Computed values

| formula | symmetry | theory | result |
|---|---|---|---|
| Ca2La7 | P-31m | r2SCAN | distance between nearest lanthanum atoms 3.73 Å; distance between nearest calcium atoms 3.84 Å; nearest-neighbour Ca–La distance 3.84 Å |
| HfV4W | F-43m | r2SCAN | distance between nearest vanadium atoms 2.51 Å; nearest-neighbour Hf–V distance 2.95 Å; nearest-neighbour V–W distance 2.95 Å |
| Rb2NpBr4Cl2 | C2/m | r2SCAN+rVV10 | nearest-neighbour Np–Cl distance 2.57 Å; nearest-neighbour Np–Br distance 2.77 Å; nearest-neighbour Rb–Cl distance 3.33 Å |
| Ba2ScHfS6 | Fm-3m | r2SCAN+rVV10 | nearest-neighbour Hf–S distance 2.48 Å; nearest-neighbour Sc–S distance 2.50 Å; nearest-neighbour Ba–S distance 3.52 Å |
| LaMgPd4Sc2 | R-3m | r2SCAN | nearest-neighbour Mg–Pd distance 2.66 Å; nearest-neighbour Sc–Pd distance 2.76 Å; nearest-neighbour La–Pd distance 3.16 Å |
| Cm2Cl5 | C2/c | r2SCAN | Cm–Cl nearest-neighbor distance 2.81 Å |
| Li4MgMnO6 | C2 | r2SCAN+U | nearest-neighbour Mn–O distance 1.88 Å; nearest-neighbour Li–O distance 2.00 Å; nearest-neighbour Mg–O distance 2.03 Å |
| Sc3ZrZn8 | P3m1 | r2SCAN | distance between nearest zinc atoms 2.54 Å; nearest-neighbour Sc–Zn distance 2.99 Å; nearest-neighbour Zr–Zn distance 3.02 Å |
| Y2Co2Si2C | C2/m | r2SCAN | nearest-neighbour Co–C distance 1.77 Å; nearest-neighbour Co–Si distance 2.30 Å; nearest-neighbour Y–C distance 2.56 Å |
| As5Ba8Cl | I-4 | r2SCAN+rVV10 | nearest-neighbour Ba–As distance 3.22 Å; nearest-neighbour Ba–Cl distance 3.36 Å |
| AgBa2Pd4Sb3 | P-4m2 | r2SCAN | nearest-neighbour Pd–Sb distance 2.68 Å; nearest-neighbour Pd–Ag distance 2.72 Å; nearest-neighbour Ba–Ag distance 3.56 Å |
| Hg2S8Sn3 | C2/m | r2SCAN+rVV10 | nearest-neighbour Hg–S distance 2.46 Å; nearest-neighbour Sn–S distance 2.55 Å |
| Cl9Cr2RbTl3 | P-3m1 | r2SCAN+U+rVV10 | nearest-neighbour Cr–Cl distance 2.34 Å; nearest-neighbour Rb–Cl distance 3.17 Å; nearest-neighbour Tl–Cl distance 3.25 Å |
| PdTi3 | Pm-3n | r2SCAN | distance between nearest titanium atoms 2.53 Å; nearest-neighbour Ti–Pd distance 2.83 Å |
| Ga3V | I4/mmm | r2SCAN | distance between nearest gallium atoms 2.62 Å; nearest-neighbour V–Ga distance 2.62 Å |
| Ac2SbTe6Tl3 | C2/m | r2SCAN+rVV10 | nearest-neighbour Sb–Te distance 3.11 Å; nearest-neighbour Ac–Te distance 3.31 Å; nearest-neighbour Tl–Te distance 3.42 Å |